First-principles data

MnC₄N₆ (space group P4₂/mnm) by DD-RSH-CAM (remark: not the ground state) => net magnetization 0.45 μ_B/atom